## β-Si₃N₄(0001) with 6.0 NH₂/nm² and 6.0 NH/nm², band of the scissor of NH2 bonded to Si (6 modes per cell) at the reacting site before the step N-MoF5* + N2H4 → N-MoF4(NHNH2)* + HF (earlier: MoF6 binds at N-H and loses F as HF; one surface proton had also moved), A_cell = 1.5 nm²
DFT (PBEsol) results
remark: such values missed their lab check in r2SCAN+rVV10
harmonic freq. (intensity-weighted avg.): 1462 1/cm

## amorphous InGaZnO4 of low density (5.24 g/cm³), O atom (bonded to 2 In and 1 Ga; 3.93 Å from the defect) at an O vacancy (charge +2; the missing O was bonded to 2 Ga and 1 Zn; nearest metals Zn at 2.3 Å, Ga at 2.5 Å, Ga at 2.7 Å, In at 3.3 Å and Ga at 3.8 Å)
DFT (r2SCAN) results
remark: such values missed their lab check; a learned potential made the glass; includes a lasting rearrangement of the glass
oxygen-17 quadrupolar coupling C_Q: 5.54 MHz
η_Q: 0.41

## amorphous SiO2 with 4.1 OH per nm², reaction [C4H9O3P]H* + Hf(OtBu)4 → [C4H9O3P]Hf(OtBu)3* + tBuOH (Hf(OtBu)4 = tetrakis(tert-butoxo)hafnium) at a full inhibitor layer of butylphosphonic acid (bound by BuPO3H2 + OH* → PC4H10O3* + H2O; 3.4 per nm²), 1.45 nm² cell, gas at 10 Pa
transition-state theory on ωB97M-V//r²SCAN+rVV10 results
remark: not checked against measurements; from a constrained structure, not a true saddle; one patch of a glass that a learned potential made; the slab has a lower form; the top may be a constrained point on the way into the layer; with estimated vibrations
log10 of the reactive uptake coefficient at 250 °C: -4.2

## Ta(CH₃)₃Cl_ads → Ta(CH₃)₃_ads + Cl_ads on aluminum-terminated Al₃Ta(110)
RPBE//rev-vdW-DF2 results
activation barrier relative to the adsorbed reactant: 0.42 eV